alpha-GaN, Rh interstitial, charge +2, spin 1/2, about Cs symmetry, nucleus: Rh with 6 N at 2.15 to 2.41 Å and 6 Ga at 2.29 to 2.72 Å, part of the defect and with the most spin
functional: DD-PBE0 on HSE06 geometries
remark: transition-metal guests' couplings missed their lab check; the orbital term is left out, and may be large
Fermi contact hyperfine coupling of ¹⁰³Rh: 35.0 MHz
anisotropic ¹⁰³Rh hyperfine constant b (A∥ = a + 2b): -21.2 MHz